Calculated properties

Calculations on Al₃Mn₄Mo₃Sc₂C₆ in P6̄2m (element: C, hole: whole) with r²SCAN, with a whole hole yield a full-core-hole (FCH) C 1s photoabsorption cross section at the lowest-energy peak of 2.880 Mb. Calculations on AlCr₂VC₂ in P6₃/mmc (element: C, hole: whole) with r²SCAN, with a whole hole yield a full-core-hole (FCH) C 1s photoabsorption cross section at the lowest-energy peak of 2.653 Mb.